Ru(0001)/BaHBr(001) was studied in r2SCAN+rVV10 (remark: this method failed a lab check: work of separation), where its ideal work of separation (W_sep) equals 0.703 J/m^2.
BaMg₂P₂(0001)/Se(101̄0) was studied in r2SCAN+rVV10, where its ideal work of separation (W_sep) equals 0.563 J/m^2, its shortest interatomic distance across the interface equals 2.34 angstrom and its interface dipole potential equals -0.904 eV.
Within r2SCAN+rVV10, Ru(101̄0)/NaCl(100) (remark: this method failed a lab check: work of separation) is found to have an ideal work of separation (W_sep) of 0.610 J/m^2.
KLuS₂(101̄4)/CuInSe₂(110) was studied in r2SCAN+rVV10, where its ideal work of separation (W_sep) equals 0.533 J/m^2, its shortest interatomic distance across the interface equals 2.30 angstrom and its interface dipole potential equals -1.49 eV.
Within r2SCAN+rVV10, ZrH₂(101)/MgO(100) (remark: this method failed a lab check: work of separation) is found to have an ideal work of separation (W_sep) of 1.01 J/m^2.
Within r2SCAN+rVV10, NaI(100)/YPtSb(110) is found to have an ideal work of separation (W_sep) of 0.470 J/m^2, a shortest interatomic distance across the interface of 3.15 angstrom and an interface dipole potential of -0.319 eV.
Fm-3m Pt(111) on P4/mmm FePd(101) was studied in r2SCAN+rVV10, where its ideal work of separation (W_sep) equals 4.34 J/m^2, its shortest interatomic distance across the interface equals 2.65 angstrom and its contact potential difference Φ(film) − Φ(substrate) equals 1.04 eV.
Within r2SCAN+rVV10, P42/mnm MoO2(100) on P63mc AlN(10-10), fit 2 (remark: this method failed a lab check: work of separation) is found to have an ideal work of separation (W_sep) of 2.59 J/m^2.
R-3m LaSb5O12(10-14) on Fd-3m Gd2Ti2O7(110) was studied in r2SCAN+rVV10, where its ideal work of separation (W_sep) equals 1.20 J/m^2, its shortest interatomic distance across the interface equals 1.89 angstrom and its interface dipole potential equals 0.227 eV.
Within r2SCAN+rVV10, Amm2 BaTiO3(100) on P42/nmc HfO2(001) is found to have an ideal work of separation (W_sep) of 1.56 J/m^2, a shortest interatomic distance across the interface of 1.92 angstrom and an interface dipole potential of -0.715 eV.
CaF₂(111)/ZnO(0001)B, fit 2 was studied in r2SCAN+rVV10, where its ideal work of separation (W_sep) equals 0.952 J/m^2, its shortest interatomic distance across the interface equals 2.20 angstrom and its interface dipole potential equals -0.659 eV.
Within r2SCAN+rVV10, Cd(0001)/K₂Te(111) (remark: this method failed a lab check: work of separation) is found to have an ideal work of separation (W_sep) of 0.423 J/m^2.